Computed values

- Ga4CdP4Se in Cm, monoclinic: HSE06 average volume per atom 21.7 A^3/atom
- ordered VZn1.5Hg0.5Ga in Fmmm, orthorhombic: PET-OMat-S (machine-learned potential) average volume per atom 15.4 A^3/atom